hybrid DFT (HSE06) predicts that La2AgAuO4 (#3) (superlattice period 2 + 2) has a mean distance from Au to its 2 nearest neighbours of 2.041 Å and a mean distance from Ag to its 2 nearest neighbours of 2.125 Å. DFT (r2SCAN) gives RbAuC2 (#123) (remark: doubtful: two programs disagree under PBEsol) a mean distance from Au to its 2 nearest neighbours of 1.976 Å. DFT-PBEsol gives LiAuP2 (#9) a mean distance from Au to its 2 nearest neighbours of 2.368 Å.